Simulation summary

| Crystal | System | Theory | Effective CN of Zr | Mean Zr bond length [angstrom] | Effective CN of O | Mean O bond length [angstrom] |
|---|---|---|---|---|---|---|
| tetragonal (P42/nmc) ZrO2 | clamped to the polar phase's (001) plane at +1% biaxial strain, in its own lowest orientation | r2SCAN+rVV10 | 6.1 | 2.144 | 3.1 | 2.144 |